DFT results

bilayer BiOI; r2SCAN+rVV10 (remark: this method failed a lab check: normal stiffness); normal stiffness 35.3 GPa/nm
NbPtSi on Si(110); r²SCAN; interface energy 1.11 J/m²
I-42m Cu2ZnGeS4(110) on Fddd Sc2S3(001); r2SCAN+rVV10; work of separation 0.83 J/m²; shortest distance across 2.19 Å; interface dipole 0.21 eV
R-3m KTbS2(10-14) deposited on I-42d copper aluminum ditelluride (110); r2SCAN+rVV10; work of separation 0.47 J/m²; shortest distance across 2.27 Å; interface dipole -1.02 eV
P6_3/mmc Nb2AlC(10-10) deposited on Cmc2_1 Ag2GeS3(100); r2SCAN+rVV10 (remark: this method failed a lab check: work of separation); work of separation 1.15 J/m²
Pm-3m TmMg(110) on P42/mnm TiO2(110); r2SCAN+rVV10; shortest distance across 2.11 Å; interface dipole -1.18 eV
P-3m1 nickel ditelluride (0001) deposited on R-3m KNdTe2(0001); r2SCAN+rVV10; shortest distance across 3.36 Å; interface dipole 2.32 eV
P4/mmm MnAl(001) on I-42m Cu2CdSnS4(001); r2SCAN+rVV10; shortest distance across 2.41 Å; interface dipole -1.05 eV